DFT results

crystal & symmetry & functional & result \\
\hline
ScNi$_{4}$Al & #216 & r2SCAN & ε″ (interband, 3 eV) 13; ε″ (interband, 5 eV) 9.8 \\
Ca2PtB10 & Pbam & r2SCAN & ε″ (interband, 3 eV) 10; ε″ (interband, 5 eV) 5.8 \\
SrScB12 & P4/mmm & r2SCAN & ε″ (interband, 0.5 eV) 7.9; ε″ (interband, 0.75 eV) 1.2; ε″ (interband, 1 eV) 1.1; ε″ (interband, 1.25 eV) 6.5; ε″ (interband, 1.5 eV) 3.8; ε″ (interband, 2 eV) 5.5 \\
Zr$_{5}$Pd$_{9}$P$_{7}$ & #38 & r2SCAN & ε″ (interband, 0.5 eV) 32; ε″ (interband, 0.75 eV) 33; ε″ (interband, 1 eV) 30; ε″ (interband, 1.25 eV) 28; ε″ (interband, 1.5 eV) 25; ε″ (interband, 2 eV) 18 \\